Calculated properties

At the r²SCAN level, a MgPt3(0001) slab [P6_3/mmc, hexagonal] shows an E_surf of 1.52 J m⁻².
According to PBEsol, Li2CoRuSb2 [P-4m2] has a shear modulus of 28 GPa and an elastic modulus of 73 GPa.